Computed values

Ba2TiOS3 (space group #71), at the lattice parameters of Ba2HfOS3 by DFT-PBEsol -> theoretical band gap 0.8 eV
Mg6S5Se (space group C222) by PET-OMat-S (machine-learned potential) -> formation energy -1.4 eV/atom
beta1-Ni3Si, +2% biaxial strain parallel to (110), zero out-of-plane strain by DFT (LDA) -> density of states within about 0.2 eV of the Fermi level 0.555 states/eV per atom, mean Fermi velocity 1.477 10⁵ m/s, energy relative to the unstrained cell 14.35 meV/atom, mean in-plane stress, positive in tension 10.82 GPa
ordered Ta0.5Nb0.5Te2 (space group #160) by rVV10 -> formation energy -0.3 eV/atom
HfSn2Se3S3 (space group #146) by rev-vdW-DF2 -> volume 25 Å³/atom
Co3BSn (space group #221) by MACE-MPA-0 (machine-learned potential) -> longitudinal speed of sound in a polycrystal 5.745 km/s, transverse speed of sound in a polycrystal 3.038 km/s, elastic Debye temperature 447.3 K
Rb2CsNbO4 (space group #121) by PET-OMat-S+D3(BJ) (machine-learned potential) (remark: doubtful: it relaxed to a cell whose proportions differ from the given one's by over 8%) -> volume 25 Å³/atom
LuPtSi (space group #109) by MACE-MPA-0 (machine-learned potential) -> lowest optical phonon at the zone centre (negative if imaginary) 65.21 cm⁻¹